{"formula": "ZnAl", "sg": "R-3m", "xc": "r2SCAN+D4", "net moment [μB/atom]": 0.00}
{"formula": "CsGaTe₂", "sg": "C2/c", "xc": "r2SCAN+rVV10", "net moment [μB/atom]": 0.00}
{"formula": "MgHfN2", "sg": "I41/amd", "xc": "r2SCANh", "net moment [μB/atom]": 0.00}
{"formula": "CoNi₂Ti", "sg": "Amm2", "xc": "PBEsol", "net moment [μB/atom]": 0.19}
{"formula": "LiHC₂O₂", "sg": "P1̄", "xc": "r2SCAN+rVV10", "net moment [μB/atom]": 0.00}
{"formula": "Pt11InGe24", "sg": "P2/m", "xc": "r2SCAN", "net moment [μB/atom]": 0.00}
{"formula": "In₈Sc₇Se₁₆V", "sg": "C2/m", "xc": "HSEsol", "net moment [μB/atom]": 0.08}
{"formula": "HfK₄Se₄", "sg": "P4₂/nmc", "xc": "r2SCAN+rVV10", "net moment [μB/atom]": 0.00}
{"formula": "OsTa₂V₃", "sg": "R3̄m", "xc": "r2SCAN", "net moment [μB/atom]": 0.00}
{"formula": "Ga₃PdSr", "sg": "Cmcm", "xc": "LDA", "net moment [μB/atom]": 0.00}
{"formula": "Fe2Co2Al", "sg": "R-3m", "xc": "r2SCAN", "net moment [μB/atom]": 1.58}
{"formula": "LaMo₆S₄Se₄", "sg": "P1", "xc": "r2SCAN+rVV10", "net moment [μB/atom]": 0.00}